[HSE06 on r2SCAN geometries] amorphous InGaZnO4 of low density (5.24 g/cm³), O atom (bonded to 2 In and 1 Ga; 2.69 Å from the defect) at an O vacancy holding two H (charge 0; as two H on metals; the missing O was bonded to 2 In and 1 Ga; nearest metals Ga at 1.8 Å, In at 2.3 Å, In at 2.4 Å, Ga at 3.2 Å and Ga at 3.4 Å) (remark: such values missed their lab check; a learned potential made the glass): nuclear quadrupole coupling constant C_Q of ¹⁷O = 4.19 MHz